Simulation summary

When hexagonal WRh<sub>3</sub> in P6<sub>3</sub>/mmc, No. 194 is calculated with HSE06 (remark: without LO-TO splitting), the highest-frequency Γ mode without LO–TO splitting is 252 1/cm. When trigonal LiTlS in P3m1, No. 156 (+2.25% shear strain between [0001] and [1-100]) is calculated with r2SCAN (remark: without LO-TO splitting), the highest-frequency Γ mode without LO–TO splitting is 374 1/cm. When orthorhombic NbGa in Cmcm, No. 63 (-0.5% biaxial strain in the (010) plane) is calculated with HSEsol (remark: without LO-TO splitting), the highest-frequency Γ mode without LO–TO splitting is 317 1/cm. We ran PBEsol on hexagonal SrAg<sub>2</sub>Al<sub>3</sub> in P6/mmm, No. 191 (on the lattice of SrPd2Al3) (remark: without LO-TO splitting) and found that its highest-frequency Γ mode without LO–TO splitting is 380 1/cm. When orthorhombic Ba<sub>2</sub>PdCu in Amm2, No. 38 is calculated with PBEsol (remark: without LO-TO splitting), the highest-frequency Γ mode without LO–TO splitting is 143 1/cm. We ran PBEsol on AuCoP in F-43m (remark: without LO-TO splitting) and found that its highest-frequency Γ mode without LO–TO splitting is 275 1/cm. When tetragonal Zr<sub>4</sub>RuPd in P4/mmm, No. 123 is calculated with PBEsol (remark: without LO-TO splitting), the highest-frequency Γ mode without LO–TO splitting is 238 1/cm. We ran PET-OMAD-S (machine-learned potential) on rhombohedral CdGa<sub>4</sub>Sb<sub>4</sub>S in R3m, No. 160 (remark: without LO-TO splitting) and found that its highest-frequency Γ mode without LO–TO splitting is 321 1/cm. When TiRh2Ge2 in I4/mmm is calculated with HSE06 (remark: without LO-TO splitting), the highest-frequency Γ mode without LO–TO splitting is 348 1/cm. When Heusler VFe<sub>2</sub>Si (at 7.5 GPa) is calculated with LDA (remark: without LO-TO splitting), the highest-frequency Γ mode without LO–TO splitting is 387 1/cm. We ran PET-OMAD-S (machine-learned potential) on orthorhombic Ti<sub>2</sub>TaMo<sub>3</sub> in Cmm2, No. 35 (remark: without LO-TO splitting) and found that its highest-frequency Γ mode without LO–TO splitting is 241 1/cm. We ran r2SCAN on rhombohedral RbAu<sub>3</sub>Si in R3m, No. 160 (+1.5% biaxial strain in the (11-20) plane) (remark: without LO-TO splitting) and found that its highest-frequency Γ mode without LO–TO splitting is 304 1/cm. When tetragonal TiNi<sub>5</sub>Sb in P4/mmm, No. 123 is calculated with HSE06 (remark: without LO-TO splitting), the highest-frequency Γ mode without LO–TO splitting is 291 1/cm. We ran PBEsol on tetragonal Rh<sub>2</sub>Cu<sub>3</sub> in I4/mmm, No. 139 (at 4 GPa) (remark: without LO-TO splitting) and found that its highest-frequency Γ mode without LO–TO splitting is 265 1/cm. We ran r2SCAN on monoclinic ordered Cs<sub>0.5</sub>K<sub>0.5</sub>LiSnS<sub>2</sub> in Cm, No. 8 (remark: without LO-TO splitting) and found that its highest-frequency Γ mode without LO–TO splitting is 454 1/cm. When orthorhombic Sr<sub>2</sub>Bi<sub>2</sub>O<sub>7</sub> in Imma, No. 74 (-0.8% uniaxial strain along [001]) is calculated with PBEsol (remark: without LO-TO splitting), the highest-frequency Γ mode without LO–TO splitting is 657 1/cm.